First-principles data

r²SCAN gives La2CH [R-3m] a total magnetic moment per atom of 0.00 μB/atom.

r²SCAN predicts that MgPt2Ga [P4/mmm] has a formation enthalpy of -0.81 eV per atom.